First-principles data

[r2SCAN] Al2ScY [P4/mmm]: L* value = 82, CIELAB a* = -2, yellowness (b*) = 4, CIELAB chroma = 5
[r²SCAN+U+rVV10] CdCl9Cs3Mn2 [P-3m1]: mean atomic volume = 27.0 Å^3/atom
[r2SCAN] AuCuPt2Sc4 [R-3m]: density of states at the Fermi energy = 0.62 per eV per atom
[r2SCAN] Cd2GaO4Rb [I-42m]: effective hole mass parallel to the ab plane = 1.8 m_e, c-axis hole mass m_h,c = 2.1 m_e
[r2SCAN] AgGa7La2 [P4mm]: bulk elastic modulus = 76 GPa
[r2SCAN] NiRh4SnZn2 [P4/mmm]: plasma frequency ω_p = 3.99 eV, square root of the mean-square Fermi velocity = 6.44 ×10⁵ m/s, ρ_0λ product = 22.7 ×10⁻¹⁶ Ω m², smallest intraband plasma frequency = 3.84 eV, largest intraband plasma frequency = 4.06 eV, product of bulk resistivity and mean free path (ρ_0λ) along the optimal axis = 20.9 ×10⁻¹⁶ Ω m²
[r2SCAN] Ca3SrZn8 [P3m1]: L* value = 86, CIELAB a* = 0.00, yellowness (b*) = 0.00, CIELAB chroma = 1
[r2SCAN] Y2Pd3AgAl4 [P-4m2]: mean atomic volume = 18.7 Å^3/atom
[r2SCAN] Au4Ge3SnSr2 [P-4m2]: mean atomic volume = 22.4 Å^3/atom
[r2SCAN] Al3B2Fe4 [P4/mmm]: maximum sphere-projected spin moment = 1.51 μB, energy of the most stable non-altermagnetic spin configuration with respect to the most stable altermagnetic one = -107 meV per magnetic atom
[r2SCAN] LaUCd2Sb2O2 [P4mm]: oxygen electric field gradient (V_zz) = 0.58 ×10²¹ V/m², asymmetry parameter of the electric field gradient at O = 0.52, O NQCC (absolute value) = 0.359 MHz, highest nuclear quadrupole resonance frequency of oxygen = 0.103 MHz
[r²SCAN+rVV10] As3Cd4K [R-3m]: 11 component of the elastic stiffness tensor in Voigt notation = 87.9 GPa, 12 component of the elastic stiffness tensor in Voigt notation = 36.8 GPa, 13 component of the elastic stiffness tensor in Voigt notation = 21.4 GPa, 33 component of the elastic stiffness tensor in Voigt notation = 53.8 GPa, 44 component of the elastic stiffness tensor in Voigt notation = 19.4 GPa, 14 component of the elastic stiffness tensor in Voigt notation = 3.7 GPa